Computed values

* Ge(100)-(2×1), with one OH and one H on each dimer, and every OH on the same side of the row, Xe atom (no bond to the surface) of reacted XeF2 (split into Xe (with no bond to the surface) and 2 × F (on Ge)), coverage 0.78 per nm²: r2SCAN on r2SCAN+rVV10 geometries (remark: other products may be lower) Bader atomic charge q(Xe) in the electronic ground state 0.01 e, q_Bader(Xe) with the core hole (hole charge included) 0.96 e, screening electrons gained by the adsorbate with the core hole (Bader count, which overstates charge transfer) 0.07
* hafnium zirconate (#2), Zn_Hf, chemically ordered alloy: DD-RSH-CAM (remark: this charge state isn't settled) shortest Zn–O separation, defect charge +1 2.00 Å, off-center displacement of Zn (charge state +1) 0.55 Å, shortest Zn–O separation, defect charge 0 2.00 Å, off-center displacement of Zn (charge state 0) 0.20 Å, shortest Zn–O separation, defect charge -2 2.01 Å, off-center displacement of Zn (charge state -2) 0.14 Å
* elemental silicon-I, Cu_i, charge 0, spin 1/2, about Td symmetry, nucleus: Cu with 10 Si at 2.42 to 2.76 Å, part of the defect and with the most spin: HSE (remark: transition-metal guests' couplings missed their lab check; probably depends on the cell's size) isotropic ⁶³Cu HFCC 1445 MHz, dipolar ⁶³Cu hyperfine coupling A_dip (A∥ = A_iso + 2A_dip) 0.00 MHz
* Si0.5Ge0.5(100)(2×1) with two H per dimer (one on each atom), etch step (*Ge)(*Si)(*SiH)GeH + H(g) → (*Ge)(*Si)GeH2 + *SiH• (H• breaking the Ge-Si dimer bond, from the Ge side), at a site with one Ge that starts bonded to H at 1.54, Si at 2.40, Si at 2.46 and Ge at 2.44 Å, whose 2.46 Å bond breaks, 1.22 nm² cell: HSE06-D3(BJ)//r2SCAN+rVV10 (remark: not checked against measurements; one random arrangement of the alloy) energy change on forming the product from the separated reactants -1.14 eV
* pristine tungsten (110) substrate, surface W atom (bonded to H and 10 W; level with the adsorbate-free surface's top heavy atom; one of 2 alike) beside intact adsorbed Sn(NMe2)4, at a coverage of 0.88/nm²: r2SCAN ΔSCF on r2SCAN+rVV10 geometries (remark: its lab check passed, but had no case like this; at best metastable, as a reacted form is lower) W 4f7/2 binding energy (referenced to the Fermi level, calibrated to one measured line) 31.15 eV, ΔEB(W 4f7/2) relative to the substrate line -0.24 eV, initial-state contribution to the W 4f7/2 core-level shift relative to the substrate peak -0.07 eV, final-state (screening) contribution to the W 4f7/2 binding energy shift from the substrate line -0.17 eV
* 4H-carborundum, Pt_Si, 4H polytype, charge 0, spin 1, on the hexagonal site of Si, about Cs symmetry, nucleus: C with 3 Si at 1.85 to 1.86 Å and 1 Pt at 2.09 Å, 2.09 Å from the atom with the most spin: HSE (remark: the ground state is unsure) carbon-13 contact hyperfine coupling 23.9 MHz, b(¹³C) (where A∥ = a + 2b) 10.6 MHz, net spin within the atom's Voronoi cell 0.260 electrons, s-orbital spin population in the atom's PAW sphere 0.011 electrons, atomic p spin population ρp (PAW sphere) 0.126 electrons
* Cu (Fm-3m), free-standing 1.07 nm thick (100) film, 6 atomic layers, with 7.8 N atoms/nm² adsorbed in an ordered layer on the top face, 300 K, current along [011]: RPBE on rescaled r2SCAN geometries (remark: not checked against measurements) ballistic conductance per unit width G/W 9.28 G₀/nm, conductance per unit cross-section in the ballistic limit 0.652 ×10¹⁵ S/m², ballistic conductance per unit area relative to bulk 0.583, conductivity relative to bulk at the same constant relaxation time 0.457, ballistic conductance normalised by that of the bare film for the same transport direction 0.595
* amorphous In-Ga-Zn-O (In:Ga:Zn = 5:1:6), Ga atom (with a share of the trapped electrons; neighbours O at 1.87, 1.93 and 2.10 Å; H at 1.82 Å; nearest metal In at 2.77 Å; 1.59 Å from the defect) at an O vacancy holding one H (charge -1; as H on metal; the missing O was bonded to 2 In and 1 Ga; nearest metals Ga at 1.6 Å, In at 1.7 Å, In at 2.4 Å, Zn at 3.3 Å and Zn at 3.7 Å): HSE06 ΔSCF on r2SCAN geometries (remark: not checked against measurements; a learned potential made the glass; it may ionize in a larger cell; metals trap two of the electrons, and in HSE06 such forms are almost never as stable as charge +1; without the cell's charged background, about 0.2 eV higher per unit of positive charge) EB(Ga 2p) − ⟨EB(Ga 2p, defect-free film)⟩ -0.51 eV
* adsorbed HI on chd-precovered (1.9 nm⁻²) Ru(0001), 1.59 nm² cell, chd: 1,3-cyclohexadiene: rev-vdW-DF2 (remark: this method missed its lab check on clean surfaces) binding energy to the surface (negative if bound) -0.71 eV
* bare (0001)-oriented β-Si3N4 surface, surface N atom (bonded to 2 Si, and to W of the adsorbate; 0.2 Å below the adsorbate-free surface's top heavy atom; one of 3 alike) beside intact adsorbed W(NtBu)2(NMe2)2, at a coverage of 0.67/nm²: r2SCAN ΔSCF on r2SCAN+rVV10 geometries (remark: its lab check passed, but had no case like this; the surface is metastable, as it has a lower form; partly dissociated, with a bond stretched by over 18%) N 1s core ionization energy (relative to the vacuum level of the surface with no adsorbate, calibrated using one experimental peak) 401.84 eV, ΔEB(N 1s) relative to the substrate line -0.80 eV, initial-state contribution to the N 1s core-level shift relative to the substrate peak -0.34 eV, final-state (screening) contribution to the N 1s binding energy shift from the substrate line -0.46 eV
* amorphous HfO2 surface with 6.7 OH groups per nm², band of the O-H stretch of OH bonded to Hf and Mo (one mode per cell) at the reacting site after the step O-H* + MoO2Cl2 → O-MoO2Cl* + HCl, cell area 1.2 nm²: GGA-PBEsol (remark: not checked against measurements; one small patch, and a learned potential made the glass; the product may have lower forms; rough, from few k-points) integrated IR absorption intensity per cell, summed over both in-plane polarisations 170 km/mol
* PtSSe on GaS with the Se plane at the interface (Se-Pt-S upward), AbbA BaC stacking, stacking notation starts at the bottom, capitals mark anions, common in-plane lattice imposed on the layers: r2SCAN+rVV10 (remark: not checked against measurements) interlayer distance between facing atomic planes 3.236 Å, potential step (top vacuum minus bottom vacuum) -793.5 mV, ω_shear (rigid layers) 14.6 1/cm, LB mode frequency (rigid-layer approximation) 28.2 1/cm, bottom-to-top interlayer electron transfer Δn 1.69 ×10¹² cm⁻²